Formula & Space group & Case & Method & Result \\
\hline
K2MnS2 & Ibam & at 300 K & r²SCAN+rVV10 & median speed (heat carriers along the best direction) 1.9 km/s; median lifetime (heat carriers along the best direction) 4.5 ps \\
SrTm$_{2}$O$_{4}$ & Pnma, no. 62 & at 300 K & r2SCAN meta-GGA & median speed (heat carriers along the best direction) 2.0 km/s; median lifetime (heat carriers along the best direction) 7.0 ps \\
Ag$_{2}$Mn$_{3}$S$_{6}$ & C2/m, no. 12 & at 300 K & r2SCAN meta-GGA & median speed (heat carriers along the best direction) 1.5 km/s; median lifetime (heat carriers along the best direction) 0.88 ps \\
germanium monoxide & Pca2$_{1}$, no. 29 & at 600 K & r²SCAN+rVV10 & median speed (heat carriers along the best direction) 2.2 km/s; median lifetime (heat carriers along the best direction) 12 ps \\
monoclinic indium monoselenide & - & at 300 K & r²SCAN+rVV10 & median speed (heat carriers along the worst direction) 0.97 km/s; median lifetime (heat carriers along the worst direction) 20 ps \\
La$_{3}$ScS$_{6}$ & Pnnm, no. 58 & at 600 K & r2SCAN meta-GGA & median speed (heat carriers along the best direction) 1.7 km/s; median lifetime (heat carriers along the best direction) 2.7 ps \\
gold(III) phosphate & C2/c, no. 15 & at 600 K & r2SCAN meta-GGA & median speed (heat carriers along the worst direction) 1.5 km/s; median lifetime (heat carriers along the worst direction) 11 ps \\
Pr$_{2}$Ta$_{2}$O$_{7}$Cl$_{2}$ & C2/m, no. 12 & at 600 K & r2SCAN meta-GGA & median speed (heat carriers along the worst direction) 1.9 km/s; median lifetime (heat carriers along the worst direction) 6.7 ps \\